Simulation summary

film of orthorhombic TaIrTe4 (001) on tetragonal BaTiO3 (100) by r2SCAN+rVV10 => shortest interfacial contact distance 3.01 Å, interface dipole potential -0.40 eV
film of cubic ScAl3 (111) on tetragonal Ba2HfS4 (001) by r2SCAN+rVV10 => shortest interfacial contact distance 2.33 Å, interface dipole potential 1.64 eV